First-principles data

* ordered In0.5Sc0.5N in #164, P-3m1 site ordering, fraction of unlike pairs = 25%: revM06 (remark: doubtful: it includes the strain energy of another functional's geometry) energy relative to the P-3m1 ordering with 50% unlike pairs -6.886 meV per atom
* Cu2InSn in #187: PET-OMat-S (machine-learned potential) energy relative to the P-3m1 ordering with 50% unlike pairs -7.982 meV per atom